Crystal	Space group	Method	Result
W15V2P3	Amm2	r2SCAN	volume 15.2 Å³ per atom
Lu2SnTe4	C2/m	r2SCAN+rVV10	theoretical band gap 0.57 eV